DFT results

formula  symmetry  functional  result  lab value
Hf2Fe2Cu  #15  HSE06  calculated E_gap 0.00 eV  -
MnCo2Ge  Fm-3m  r2SCAN+rVV10  DOS within ~0.4 eV of E_F 0.372 states/eV per atom; spin polarization P close to the Fermi level 60.88 %; maximum spin magnetic moment on a single atom 3.222 μ_B  ordered moment = 3.6 μB (L21, for Mn)